monoclinic hafnium(IV) oxide (P21/c, No. 14), substitutional Ta impurity at the Hf site, total magnetization (μB): 0 for q = +1, 1 for q = 0 by DD-r²SCAN (remark: the host also self-traps holes; such values missed their lab check) → vertical emission energy for radiative capture of a hole by the defect in charge state 0 4.03 eV, vertical absorption energy for exciting a valence band electron to the defect at charge +1 5.87 eV